Formula	Theory	Remark	Result
β-AlIn0.5Ga0.5O3/β-In0.25Ga1.75O3 on β-Ga2O3(010)	a dielectric-dependent hybrid + SOC	-	conduction band lineup (β-In₀.₂₅Ga₁.₇₅O₃ measured from β-AlIn₀.₅Ga₀.₅O₃) -0.261 eV; computed bandgap of β-AlIn₀.₅Ga₀.₅O₃ 5.138 eV; computed bandgap of β-In₀.₂₅Ga₁.₇₅O₃ 4.846 eV
In₀.₁₈₇₅Ga₀.₈₁₂₅As₀.₂₅P₀.₇₅/In₀.₀₆₂₅Al₀.₃₁₂₅Ga₀.₆₂₅P on a (001) GaP substrate	HSE06 + SOC	-	conduction band lineup (In₀.₀₆₂₅Al₀.₃₁₂₅Ga₀.₆₂₅P measured from In₀.₁₈₇₅Ga₀.₈₁₂₅As₀.₂₅P₀.₇₅) -0.148 eV; valence band lineup (In₀.₁₈₇₅Ga₀.₈₁₂₅As₀.₂₅P₀.₇₅ measured from In₀.₀₆₂₅Al₀.₃₁₂₅Ga₀.₆₂₅P) 0.454 eV; computed bandgap of In₀.₁₈₇₅Ga₀.₈₁₂₅As₀.₂₅P₀.₇₅ 1.860 eV; computed bandgap of In₀.₀₆₂₅Al₀.₃₁₂₅Ga₀.₆₂₅P 2.166 eV
In₀.₄₃₇₅Al₀.₅₆₂₅As₀.₈₁₂₅Sb₀.₁₈₇₅/In₀.₂₅Al₀.₃₇₅Ga₀.₃₇₅Sb on a (001) GaSb substrate	HSE06 + SOC	-	conduction band lineup (In₀.₂₅Al₀.₃₇₅Ga₀.₃₇₅Sb measured from In₀.₄₃₇₅Al₀.₅₆₂₅As₀.₈₁₂₅Sb₀.₁₈₇₅) 0.521 eV; valence band lineup (In₀.₄₃₇₅Al₀.₅₆₂₅As₀.₈₁₂₅Sb₀.₁₈₇₅ measured from In₀.₂₅Al₀.₃₇₅Ga₀.₃₇₅Sb) -0.566 eV; computed bandgap of In₀.₄₃₇₅Al₀.₅₆₂₅As₀.₈₁₂₅Sb₀.₁₈₇₅ 0.977 eV; computed bandgap of In₀.₂₅Al₀.₃₇₅Ga₀.₃₇₅Sb 0.932 eV
InP/Zn₀.₁₈₇₅Cd₀.₃₁₂₅Mg₀.₅Se on a (110) InP substrate	HSE06 + SOC	this method failed a lab check: barrier for electrons	conduction band lineup (Zn₀.₁₈₇₅Cd₀.₃₁₂₅Mg₀.₅Se measured from InP) 0.283 eV
β-Al₀.₂₅In₀.₅Ga₁.₂₅O₃/β-Al₀.₅In₀.₅GaO₃ on a (010) β-Ga₂O₃ substrate	a dielectric-dependent hybrid + SOC	-	conduction band lineup (β-Al₀.₅In₀.₅GaO₃ measured from β-Al₀.₂₅In₀.₅Ga₁.₂₅O₃) 0.172 eV; computed bandgap of β-Al₀.₂₅In₀.₅Ga₁.₂₅O₃ 4.582 eV; computed bandgap of β-Al₀.₅In₀.₅GaO₃ 4.691 eV
In₀.₇₅Ga₀.₂₅As/GaAs₀.₃₇₅Sb₀.₆₂₅ on a (001) InP substrate	HSE06 + SOC	-	conduction band lineup (GaAs₀.₃₇₅Sb₀.₆₂₅ measured from In₀.₇₅Ga₀.₂₅As) 0.633 eV; valence band lineup (In₀.₇₅Ga₀.₂₅As measured from GaAs₀.₃₇₅Sb₀.₆₂₅) -0.433 eV; computed bandgap of In₀.₇₅Ga₀.₂₅As 0.448 eV; computed bandgap of GaAs₀.₃₇₅Sb₀.₆₂₅ 0.648 eV
In₀.₉₃₇₅Al₀.₀₆₂₅As₀.₅₆₂₅P₀.₄₃₇₅/In₀.₉₃₇₅Al₀.₀₆₂₅As₀.₉₃₇₅P₀.₀₆₂₅ on a (001) GaSb substrate	HSE06 + SOC	-	conduction band lineup (In₀.₉₃₇₅Al₀.₀₆₂₅As₀.₉₃₇₅P₀.₀₆₂₅ measured from In₀.₉₃₇₅Al₀.₀₆₂₅As₀.₅₆₂₅P₀.₄₃₇₅) -0.166 eV; valence band lineup (In₀.₉₃₇₅Al₀.₀₆₂₅As₀.₅₆₂₅P₀.₄₃₇₅ measured from In₀.₉₃₇₅Al₀.₀₆₂₅As₀.₉₃₇₅P₀.₀₆₂₅) -0.074 eV; computed bandgap of In₀.₉₃₇₅Al₀.₀₆₂₅As₀.₅₆₂₅P₀.₄₃₇₅ 0.643 eV; computed bandgap of In₀.₉₃₇₅Al₀.₀₆₂₅As₀.₉₃₇₅P₀.₀₆₂₅ 0.403 eV
Si₀.₆₈₇₅Ge₀.₃₁₂₅/Si₀.₉₃₇₅Ge₀.₀₆₂₅ on a (001) Si substrate	HSE06 + SOC	-	conduction band lineup (Si₀.₉₃₇₅Ge₀.₀₆₂₅ measured from Si₀.₆₈₇₅Ge₀.₃₁₂₅) -0.083 eV; valence band lineup (Si₀.₆₈₇₅Ge₀.₃₁₂₅ measured from Si₀.₉₃₇₅Ge₀.₀₆₂₅) 0.261 eV; computed bandgap of Si₀.₆₈₇₅Ge₀.₃₁₂₅ 0.896 eV; computed bandgap of Si₀.₉₃₇₅Ge₀.₀₆₂₅ 1.073 eV
Si₀.₂₁₈₇₅Ge₀.₇₈₁₂₅/Si₀.₅₃₁₂₅Ge₀.₄₆₈₇₅ on a (001) Si substrate	HSE06 + SOC	-	conduction band lineup (Si₀.₅₃₁₂₅Ge₀.₄₆₈₇₅ measured from Si₀.₂₁₈₇₅Ge₀.₇₈₁₂₅) -0.123 eV; valence band lineup (Si₀.₂₁₈₇₅Ge₀.₇₈₁₂₅ measured from Si₀.₅₃₁₂₅Ge₀.₄₆₈₇₅) 0.333 eV; computed bandgap of Si₀.₂₁₈₇₅Ge₀.₇₈₁₂₅ 0.590 eV; computed bandgap of Si₀.₅₃₁₂₅Ge₀.₄₆₈₇₅ 0.799 eV
ZnSe₀.₁₈₇₅Te₀.₈₁₂₅/Zn₀.₈₁₂₅Cd₀.₁₈₇₅S₀.₁₂₅Te₀.₈₇₅ on a (001) GaSb substrate	HSE06 + SOC	-	conduction band lineup (Zn₀.₈₁₂₅Cd₀.₁₈₇₅S₀.₁₂₅Te₀.₈₇₅ measured from ZnSe₀.₁₈₇₅Te₀.₈₁₂₅) -0.045 eV; valence band lineup (ZnSe₀.₁₈₇₅Te₀.₈₁₂₅ measured from Zn₀.₈₁₂₅Cd₀.₁₈₇₅S₀.₁₂₅Te₀.₈₇₅) -0.007 eV; computed bandgap of ZnSe₀.₁₈₇₅Te₀.₈₁₂₅ 1.754 eV; computed bandgap of Zn₀.₈₁₂₅Cd₀.₁₈₇₅S₀.₁₂₅Te₀.₈₇₅ 1.702 eV
Si₀.₉₆₈₇₅Sn₀.₀₃₁₂₅/Si₀.₇₅Ge₀.₂₅ on a (001) Si₀.₂₅Ge₀.₇₅ substrate	HSE06 + SOC	-	conduction band lineup (Si₀.₇₅Ge₀.₂₅ measured from Si₀.₉₆₈₇₅Sn₀.₀₃₁₂₅) 0.127 eV; valence band lineup (Si₀.₉₆₈₇₅Sn₀.₀₃₁₂₅ measured from Si₀.₇₅Ge₀.₂₅) -0.082 eV; computed bandgap of Si₀.₉₆₈₇₅Sn₀.₀₃₁₂₅ 0.659 eV; computed bandgap of Si₀.₇₅Ge₀.₂₅ 0.704 eV
GaAs/In0.5625Ga0.4375P on AlAs0.875Sb0.125(001)	HSE06 + SOC	-	conduction band lineup (In₀.₅₆₂₅Ga₀.₄₃₇₅P measured from GaAs) 0.151 eV; valence band lineup (GaAs measured from In₀.₅₆₂₅Ga₀.₄₃₇₅P) 0.470 eV; computed bandgap of GaAs 1.112 eV; computed bandgap of In₀.₅₆₂₅Ga₀.₄₃₇₅P 1.733 eV
InP/In0.0625Ga0.9375As0.4375Sb0.5625 on InP(001)	HSE06 + SOC	-	conduction band lineup (In₀.₀₆₂₅Ga₀.₉₃₇₅As₀.₄₃₇₅Sb₀.₅₆₂₅ measured from InP) 0.139 eV; valence band lineup (InP measured from In₀.₀₆₂₅Ga₀.₉₃₇₅As₀.₄₃₇₅Sb₀.₅₆₂₅) -0.880 eV; computed bandgap of InP 1.384 eV; computed bandgap of In₀.₀₆₂₅Ga₀.₉₃₇₅As₀.₄₃₇₅Sb₀.₅₆₂₅ 0.643 eV
Al₀.₂₅Ga₀.₇₅As/In₀.₂₅Al₀.₇₅As₀.₈₁₂₅P₀.₁₈₇₅ on a (001) Al₀.₂₅Ga₀.₇₅As substrate	HSE06 + SOC	-	conduction band lineup (In₀.₂₅Al₀.₇₅As₀.₈₁₂₅P₀.₁₈₇₅ measured from Al₀.₂₅Ga₀.₇₅As) -0.039 eV; valence band lineup (Al₀.₂₅Ga₀.₇₅As measured from In₀.₂₅Al₀.₇₅As₀.₈₁₂₅P₀.₁₈₇₅) 0.280 eV; computed bandgap of Al₀.₂₅Ga₀.₇₅As 1.620 eV; computed bandgap of In₀.₂₅Al₀.₇₅As₀.₈₁₂₅P₀.₁₈₇₅ 1.861 eV
In0.4375Ga0.5625As0.75P0.25/In0.9375Al0.0625As0.6875P0.3125 on InP(001)	HSE06 + SOC	-	conduction band lineup (In₀.₉₃₇₅Al₀.₀₆₂₅As₀.₆₈₇₅P₀.₃₁₂₅ measured from In₀.₄₃₇₅Ga₀.₅₆₂₅As₀.₇₅P₀.₂₅) -0.078 eV; valence band lineup (In₀.₄₃₇₅Ga₀.₅₆₂₅As₀.₇₅P₀.₂₅ measured from In₀.₉₃₇₅Al₀.₀₆₂₅As₀.₆₈₇₅P₀.₃₁₂₅) 0.040 eV; computed bandgap of In₀.₄₃₇₅Ga₀.₅₆₂₅As₀.₇₅P₀.₂₅ 0.808 eV; computed bandgap of In₀.₉₃₇₅Al₀.₀₆₂₅As₀.₆₈₇₅P₀.₃₁₂₅ 0.771 eV
In₀.₈₁₂₅Ga₀.₁₈₇₅As₀.₃₇₅P₀.₆₂₅/In₀.₃₇₅Ga₀.₆₂₅As on a (001) InP substrate	HSE06 + SOC	-	conduction band lineup (In₀.₃₇₅Ga₀.₆₂₅As measured from In₀.₈₁₂₅Ga₀.₁₈₇₅As₀.₃₇₅P₀.₆₂₅) -0.172 eV; valence band lineup (In₀.₈₁₂₅Ga₀.₁₈₇₅As₀.₃₇₅P₀.₆₂₅ measured from In₀.₃₇₅Ga₀.₆₂₅As) -0.281 eV; computed bandgap of In₀.₈₁₂₅Ga₀.₁₈₇₅As₀.₃₇₅P₀.₆₂₅ 1.055 eV; computed bandgap of In₀.₃₇₅Ga₀.₆₂₅As 0.602 eV
In₀.₁₈₇₅Al₀.₈₁₂₅N/AlN on a (0001) AlN substrate	HSE06 + SOC	-	conduction band lineup (AlN measured from In₀.₁₈₇₅Al₀.₈₁₂₅N) 1.285 eV; computed bandgap of In₀.₁₈₇₅Al₀.₈₁₂₅N 3.609 eV; computed bandgap of AlN 5.636 eV
GaAs₀.₀₆₂₅Sb₀.₉₃₇₅/InAs₀.₉₃₇₅Sb₀.₀₆₂₅ on a (001) InAs substrate	HSE06 + SOC	-	conduction band lineup (InAs₀.₉₃₇₅Sb₀.₀₆₂₅ measured from GaAs₀.₀₆₂₅Sb₀.₉₃₇₅) -0.801 eV; valence band lineup (GaAs₀.₀₆₂₅Sb₀.₉₃₇₅ measured from InAs₀.₉₃₇₅Sb₀.₀₆₂₅) 0.465 eV; computed bandgap of GaAs₀.₀₆₂₅Sb₀.₉₃₇₅ 0.548 eV; computed bandgap of InAs₀.₉₃₇₅Sb₀.₀₆₂₅ 0.212 eV
InP/In₀.₆₂₅Ga₀.₃₇₅As₀.₆₈₇₅P₀.₃₁₂₅ on a (001) InP substrate	HSE06 + SOC	-	conduction band lineup (In₀.₆₂₅Ga₀.₃₇₅As₀.₆₈₇₅P₀.₃₁₂₅ measured from InP) -0.232 eV; valence band lineup (InP measured from In₀.₆₂₅Ga₀.₃₇₅As₀.₆₈₇₅P₀.₃₁₂₅) -0.343 eV; computed bandgap of InP 1.384 eV; computed bandgap of In₀.₆₂₅Ga₀.₃₇₅As₀.₆₈₇₅P₀.₃₁₂₅ 0.810 eV
In₀.₈₁₂₅Al₀.₁₈₇₅P/In₀.₈₇₅Ga₀.₁₂₅As₀.₂₅P₀.₇₅ on a (001) InP substrate	HSE06 + SOC	-	conduction band lineup (In₀.₈₇₅Ga₀.₁₂₅As₀.₂₅P₀.₇₅ measured from In₀.₈₁₂₅Al₀.₁₈₇₅P) -0.361 eV; valence band lineup (In₀.₈₁₂₅Al₀.₁₈₇₅P measured from In₀.₈₇₅Ga₀.₁₂₅As₀.₂₅P₀.₇₅) -0.181 eV; computed bandgap of In₀.₈₁₂₅Al₀.₁₈₇₅P 1.676 eV; computed bandgap of In₀.₈₇₅Ga₀.₁₂₅As₀.₂₅P₀.₇₅ 1.134 eV
Al0.75Ga0.25N/Al0.125Ga0.875N on AlN(0001)	HSE06 + SOC	-	conduction band lineup (Al₀.₁₂₅Ga₀.₈₇₅N measured from Al₀.₇₅Ga₀.₂₅N) -0.812 eV; computed bandgap of Al₀.₇₅Ga₀.₂₅N 5.042 eV; computed bandgap of Al₀.₁₂₅Ga₀.₈₇₅N 3.584 eV
LaScO₃/Ba₀.₅Sr₀.₅ZrO₃ on a (001) PrScO₃ substrate	a dielectric-dependent hybrid + SOC	this method failed a lab check: barrier for electrons	conduction band lineup (Ba₀.₅Sr₀.₅ZrO₃ measured from LaScO₃) -1.068 eV
PbZr₀.₂₅Hf₀.₇₅O₃/LaSc₀.₂₅Y₀.₇₅O₃ on a (001) LaSc₀.₂₅Y₀.₇₅O₃ substrate	a dielectric-dependent hybrid + SOC	this method failed a lab check: barrier for electrons	conduction band lineup (LaSc₀.₂₅Y₀.₇₅O₃ measured from PbZr₀.₂₅Hf₀.₇₅O₃) 2.946 eV
In0.375Ga0.625As/In0.875Ga0.125As on InP(001)	HSE06 + SOC	-	conduction band lineup (In₀.₈₇₅Ga₀.₁₂₅As measured from In₀.₃₇₅Ga₀.₆₂₅As) -0.167 eV; valence band lineup (In₀.₃₇₅Ga₀.₆₂₅As measured from In₀.₈₇₅Ga₀.₁₂₅As) -0.065 eV; computed bandgap of In₀.₃₇₅Ga₀.₆₂₅As 0.602 eV; computed bandgap of In₀.₈₇₅Ga₀.₁₂₅As 0.369 eV